| Compound | Case | Method | Remark | Result |
|---|---|---|---|---|
| a free-standing (101) film of 6 cation layers cut from tetragonal (P42/nmc) Hf0.5Zr0.5O2 | indexed on a 3.6 × 3.6 × 5.2 Å cell, Hf and Zr in alternate planes, 1×2 cell, bare, doped with 2 La for Hf and 1 O vacancy per 90 Å² cell, dopants in the middle layers | r2SCAN+rVV10 | not checked against measurements; the doped film is only metastable; the k-mesh can miss a band edge | surface ionization energy, face with the higher undoped-film vacuum level 7.10 eV; ionization potential, face with the lower vacuum level before doping 7.06 eV; electron affinity on the side that had the higher vacuum level in the undoped film 2.98 eV; electron affinity at the face with the lower pre-doping vacuum level 2.94 eV; computed band-gap energy (counting any surface states) 4.12 eV |
| unsupported (001) nanosheet comprising 6 cationic layers of antipolar Pbca-ZrO2 | Miller indices refer to a 10.1 × 5.3 × 5.1 Å cell, 2 O per 53 Å² cell on each surface replaced by 2 F each | one-shot HSE06 on r2SCAN+rVV10 orbitals and geometries | not checked against measurements; the k-mesh can miss a band edge | average ionization potential of the two surfaces 9.19 eV; depth of the conduction band minimum below the vacuum level, averaged over both faces 3.49 eV; computed band-gap energy (counting any surface states) 5.71 eV |
| substrate-free HfO2 film with a thickness of 5 cation layers, cut parallel to the (111) plane of the polar Pca21 crystal | P ∥ c, 4 × (O → NH) per face, 45 Å² cell | r2SCAN+rVV10 | not checked against measurements; sensitive to the arrangement of H; the k-mesh can miss a band edge | ionization energy (IE) of the surface toward which the polarization points 3.82 eV; ionisation energy at the polarisation's negative face 5.25 eV; computed band-gap energy (counting any surface states) 2.79 eV |
| I41/amd TiO2 (anatase) as a freestanding (101) slab 6 cation layers thick | 2×1 cell, bare, 2 N and 1 V_O per 39 Å² cell with N substituted for O, dopants in the second cation layer | one-shot HSE06 on r2SCAN+rVV10 orbitals and geometries | not checked against measurements; the k-mesh can miss a band edge | E_vac − E_VBM at the surface closest to the dopants 7.66 eV; ionization energy at the surface far from the dopants 7.74 eV |